{"compound": "film of BaF2(110) on ScNiBi(110), fit 2", "method": "r2SCAN+rVV10", "ideal work of separation [J m⁻²]": 0.670, "shortest interatomic distance across the interface [Å]": 2.08, "dipole potential step across the interface [eV]": -2.79}
{"compound": "P-6m2 MoP(10-10) on P63/mcm Sc5Ge3(10-10)", "method": "r2SCAN+rVV10", "ideal work of separation [J m⁻²]": 3.35, "shortest interatomic distance across the interface [Å]": 2.53, "ΔΦ (MoP relative to Sc5Ge3) [eV]": 2.25}
{"compound": "film of NiAl(110) on CrB4(100), fit 4", "method": "r2SCAN+rVV10", "ideal work of separation [J m⁻²]": 3.73, "shortest interatomic distance across the interface [Å]": 1.98, "ΔΦ (NiAl relative to CrB4) [eV]": 0.463}
{"compound": "film of Tm(0001) on AlGaN2(010) [wurtzite (10-10)]", "method": "r2SCAN+rVV10", "remark": "this method failed a lab check: work of separation", "ideal work of separation [J m⁻²]": 3.39}